Calculated properties

## amorphous Si3N4 with 4.3 NH2 and 4.3 NH per nm², band of the N-H stretch of NH bonded to two Si (one mode per cell) at the reacting site before the step N-H* + Hf(NMe2)4 → N-Hf(NMe2)3* + HNMe2, 1.2 nm² cell
GGA-PBEsol results
remark: one small patch, and a learned potential made the glass
mean length of the bonds involved in the stretch: 1.021 Å

## molybdenum (Mo) (Im-3m), Cu_Mo–S_Mo defect pair, supercell size: 108 sites
r²SCAN results
remark: this method missed its lab check on indium's pairs in Cu and Ag
binding energy of the lowest-energy configuration found (positive = attractive): 0.275 eV

## α-cristobalite SiO2(101) with 4.9 single silanols per nm², band of the rock of CH3 bonded to Si (the highest in wavenumber of 3 such; 3 modes per cell) at the reacting site before the step O-SiMe3* + SiCl4 → O-SiCl3* + SiMe3Cl (earlier: SiMe3(NMe2) binds at O-H and loses NMe2 as HNMe2), 1.6 nm² cell
GGA-PBEsol results
remark: not checked against measurements
IR intensity per cell with the field normal to the surface: 40 km/mol

## bare CoSi2(111), ending in a Si-Co-Si trilayer, intact adsorbed HNEtMe, coverage 0.91 per nm²
r2SCAN on r2SCAN+rVV10 geometries results
surface work function in the presence of the adsorbate: 3.94 eV